DFT results

Formula	Symmetry	System	experiment	Functional	Remark	Result
VSi2	Fddd	using the TiSi2 cell parameters	-	DFT-PBEsol	without LO-TO splitting	top optical phonon 404 cm⁻¹
Pd9CdIn2	P-3m1	-	-	DFT-r2SCAN	-	density of states within about 0.4 eV of the Fermi level 0.781 states/eV per atom
PtCoNi2Si2	P4mm	-	-	DFT-PBEsol	-	lowest optical phonon at the zone centre (negative if imaginary) 107.0 cm⁻¹
NbVB8	C2/m	at 3 GPa	-	revTPSS	-	density of states within about 0.2 eV of the Fermi level 0.305 states/eV per atom
InSiTe3	P-31m	+1.6% biaxial strain in the (0001) plane	-	HSE03	-	theoretical smallest direct gap 1.160 eV
Ag2GeS2Te	Cmc21	-	-	DFT-PBEsol	-	energy of formation -0.15 eV per atom
K3NaAg2Te3	Amm2	-	-	DFT-r2SCAN	-	volume 30.0 Å³ per atom
D022-Mn3Ga	I4/mmm	-1% [001] uniaxial strain	unstrained Mn3Ga (tetragonal D0_22, I4/mmm): saturation moment per atom = 0.25 μB (approximate value)	WC	-	net moment 0.44 μB per atom
Cd7S3Te4	Imm2	-	-	DFT-PBEsol	-	theoretical band gap 0.16 eV
Al5PAs2Sb2	Imm2	-	-	DFT-r2SCAN	-	energy of formation -0.46 eV per atom
Cs2NaGaF6	Fm-3m	-	-	DFT-HSE06	-	theoretical band gap 8.36 eV
Ba2VSbO6	Fm-3m	-	-	r2SCAN-L	-	energy of formation -2.51 eV per atom
Fe2P-type Pd2Ge	-	-	-	vdW-DF-cx	-	energy of formation -0.52 eV per atom
MoSiGe	P3212	-	-	rSCAN	doubtful: the gap is so narrow that the bands may be crossed or inverted	theoretical band gap 0.11 eV
BaCaGa4O8	Imm2	external pressure of 5 GPa	-	DFT-r2SCAN	without LO-TO splitting	top optical phonon 802 cm⁻¹
C3IN	P21/m	external pressure of 6 GPa	-	rVV10	-	theoretical smallest direct gap 2.181 eV
AlVO4	P2/c	-	-	DFT-r2SCAN	without LO-TO splitting	top optical phonon 857 cm⁻¹
ZrPbO4	Cmmm	-	-	DFT-r2SCAN	-	volume 13.5 Å³ per atom
Ba2Cu	I4/mmm	-	-	WC	-	density of states within about 0.2 eV of the Fermi level 0.938 states/eV per atom; mean Fermi velocity 3.785 10⁵ m/s
Sc2Zr2CoNiZn2	I4mm	external pressure of 4 GPa	-	DFT-PBEsol	-	volume 16.1 Å³ per atom
LiMgPtBi	F-43m	-	-	PET-MAD-S 1.6 (machine-learned potential)	-	bulk modulus 71 GPa
PoGa2S4	I4/m	+3.6% biaxial strain in the (001) plane, other dimensions held	-	DFT-HSE06	-	theoretical band gap 2.61 eV
Ta3Ge5As	C2	-	-	PET-OMat-S (machine-learned potential)	-	shear modulus (Hill average) 83.07 GPa; Young's modulus (Hill average) 210.2 GPa; highest zone-centre vibration of the computed cell 236.1 cm⁻¹; energy of mixing from TaGe2 and TaAs2 in the P6222 structure 1.200 meV/atom; Poisson's ratio (Hill average) 0.265; longitudinal speed of sound in a polycrystal 4.878 km/s
Tl4IrO4	C2/m	-	-	DFT-HSE06	-	energy of formation -0.56 eV per atom
SrBaBr2	R-3m	using the SrCaBr2 cell parameters	-	DFT-r2SCAN	-	density of states within about 0.2 eV of the Fermi level 0.640 states/eV per atom; mean Fermi velocity 3.572 10⁵ m/s
NiAlGe	F-43m	+1.6% [110] uniaxial strain	-	DFT-r2SCAN	without LO-TO splitting	top optical phonon 294 cm⁻¹
LiAgIn2	Fm-3m	-	-	GAM	-	density of states within about 0.2 eV of the Fermi level 0.331 states/eV per atom; mean Fermi velocity 12.98 10⁵ m/s
Cs3KRb2Au3Br3	Cm	-	-	DFT-PBEsol	-	lowest optical phonon at the zone centre (negative if imaginary) 29.29 cm⁻¹; mean electronic relative permittivity 3.240; long-wavelength refractive index (mean over directions) 1.800
BiNbO4	Cmc21	-1% biaxial strain in the (001) plane	-	DFT-r2SCAN	-	mean electronic relative permittivity 5.875; long-wavelength refractive index (mean over directions) 2.424
TaPt3Zn2	P4/mmm	using the VPt3Zn2 cell parameters	-	DFT (LDA)	-	theoretical band gap 0.00 eV
K2LiInBr2Cl4	P1	-	-	DFT-PBEsol	without LO-TO splitting	top optical phonon 263 cm⁻¹
Sr3Ca3As4P2	P-62m	-	-	DFT (LDA)	-	energy of mixing from Ca3As2P and Sr3As2P in the P-62m structure 14.87 meV/atom